Computed values

formula & space group & method & remark & orientationally averaged effective hole mass (harmonic average) [m_e] \\
\hline
O$_2$SnZn & P4mm & rVV10 & doubtful & 1.297 \\